PET-MAD-S 1.6 (machine-learned potential) run on Sc3InHf2N6 in Pm, neutral B interstitial, 24-atom cell, from the pure elements finished: E_f = 4.35 eV
DFT (PBEsol) run on Rh in Fm-3m, (001) surface, 9.4 Å film finished: work function Φ = 5.20 eV [experiment: Rh (fcc, Fm-3m): work function = 4.8 eV (photoelectric)]
r2SCAN+SOC run on Zn₂CuPt₉ in P4/mmm, Au incorporated on the Zn sublattice, x_Au = 12.5% finished: density of states N(E) averaged over approximately E_F ± 0.4 eV = 0.759 states/eV per atom
hybrid DFT (HSE06) run on rock-salt cadmium selenide, Ru incorporated on the Cd sublattice, x_Ru = 12.5% finished: calculated ε(lowest unoccupied) − ε(highest occupied) = 0.000 eV